Calculations on rutile-type ruthenium dioxide with revTPSS yield a Ru spin moment of 0.00 Bohr magnetons.

Calculations on B2 RuGa (Pm-3m) with MS2 yield a Ru spin moment of 0.00 Bohr magnetons.